Simulation summary

Within PBEsol, ordered Rb0.5K0.5O (No. 39) (1 + 1 superlattice) is found to have an onset energy of strong light absorption (abs. coeff. 10/μm) of 3.285 eV, a spectral reflectance at 589 nm of 8.190 %, an optical constant n at 589 nm of 1.802, an Im(ñ) at 589 nm of 0.000, an optical constant n at 193 nm of 1.854 and an Im(ñ) at 193 nm of 0.385.

ZnSrPF (No. 129) was studied in mBJ, where its onset energy of strong light absorption (abs. coeff. 10/μm) equals 3.567 eV, its spectral reflectance at 589 nm equals 20.11 %, its optical constant n at 589 nm equals 2.626, its Im(ñ) at 589 nm equals 0.000, its optical constant n at 193 nm equals 0.908 and its Im(ñ) at 193 nm equals 2.311.

Rb2Pb2AsBi (No. 156) was studied in LAK, where its onset energy of strong light absorption (abs. coeff. 10/μm) equals 1.045 eV, its spectral reflectance at 589 nm equals 35.90 %, its optical constant n at 589 nm equals 3.424, its Im(ñ) at 589 nm equals 1.339, its optical constant n at 193 nm equals 0.789 and its Im(ñ) at 193 nm equals 1.183.

Within HSE06, NbTaK2O6 (No. 160) (2 + 2 superlattice) is found to have an onset energy of strong light absorption (abs. coeff. 10/μm) of 4.603 eV, a spectral reflectance at 589 nm of 12.88 %, an optical constant n at 589 nm of 2.119, an Im(ñ) at 589 nm of 0.000, an optical constant n at 193 nm of 2.314 and an Im(ñ) at 193 nm of 1.221. As measured, KTa0.5Nb0.5O3 (alloy) has a refractive index of 2.275 (film, at 488 nm).

rutile GeO2 was studied in TASK, where its onset energy of strong light absorption (abs. coeff. 10/μm) equals 6.088 eV, its spectral reflectance at 589 nm equals 8.939 %, its optical constant n at 589 nm equals 1.853, its Im(ñ) at 589 nm equals 0.000, its optical constant n at 193 nm equals 2.067 and its Im(ñ) at 193 nm equals 0.183. As measured, it has a refractive index of 2.016 (crystalline, 6-coordinated Ge, at 589 nm, mean over crystal directions if anisotropic).

Ga4Se4TeS (No. 44) (1 + 1 superlattice) was studied in PBEsol, where its onset energy of strong light absorption (abs. coeff. 10/μm) equals 2.566 eV, its spectral reflectance at 589 nm equals 26.64 %, its optical constant n at 589 nm equals 3.129, its Im(ñ) at 589 nm equals 0.110, its optical constant n at 193 nm equals 1.708 and its Im(ñ) at 193 nm equals 2.080.

V2BiInO8 (No. 13) (2 + 2 superlattice) was studied in PBEsol, where its onset energy of strong light absorption (abs. coeff. 10/μm) equals 2.339 eV, its spectral reflectance at 589 nm equals 26.94 %, its optical constant n at 589 nm equals 3.150, its Im(ñ) at 589 nm equals 0.156 and its optical constant n at 193 nm equals 2.222.

Mg2PN3 (No. 36) was studied in r²SCAN, where its onset energy of strong light absorption (abs. coeff. 10/μm) equals 5.681 eV, its spectral reflectance at 589 nm equals 11.51 %, its optical constant n at 589 nm equals 2.027, its Im(ñ) at 589 nm equals 0.000, its optical constant n at 193 nm equals 2.694 and its Im(ñ) at 193 nm equals 0.497.

Within PBEsol, PbS2 (No. 58) is found to have an onset energy of strong light absorption (abs. coeff. 10/μm) of 1.014 eV, a spectral reflectance at 589 nm of 31.79 %, an optical constant n at 589 nm of 3.393, an Im(ñ) at 589 nm of 0.773, an optical constant n at 193 nm of 1.732 and an Im(ñ) at 193 nm of 1.684.

VGa2PO8 (No. 81) (1 + 1 superlattice) was studied in HSE06, where its onset energy of strong light absorption (abs. coeff. 10/μm) equals 5.547 eV, its spectral reflectance at 589 nm equals 5.208 %, its optical constant n at 589 nm equals 1.591, its Im(ñ) at 589 nm equals 0.000, its optical constant n at 193 nm equals 1.554 and its Im(ñ) at 193 nm equals 0.169.

Within HSEsol, TiGeO4 (P-421m) (2 + 2 superlattice) is found to have an onset energy of strong light absorption (abs. coeff. 10/μm) of 4.479 eV, a spectral reflectance at 589 nm of 15.05 %, an optical constant n at 589 nm of 2.268, an Im(ñ) at 589 nm of 0.000, an optical constant n at 193 nm of 1.795 and an Im(ñ) at 193 nm of 0.939.

Within TM, SnPb3SeSTe2 (No. 8) (1 + 1 superlattice) is found to have an onset energy of strong light absorption (abs. coeff. 10/μm) of 1.156 eV, a spectral reflectance at 589 nm of 58.40 %, an optical constant n at 589 nm of 5.903, an Im(ñ) at 589 nm of 3.019, an optical constant n at 193 nm of 1.032 and an Im(ñ) at 193 nm of 1.757.